We ran DFT (r2SCAN) on Ba$_2$CuSe (space group Cmcm) and found that its total magnetic moment per atom is 0.00 μB/atom.